Compound  Symmetry  Method  ΔH<sub>mix</sub> relative to InAl<sub>4</sub>PAs<sub>4</sub> (Cm) and InGa<sub>4</sub>PAs<sub>4</sub> (Cm) [meV per atom]
Ga<sub>2</sub>Al<sub>2</sub>InPAs<sub>4</sub>  Cm  PBEsol0  0.671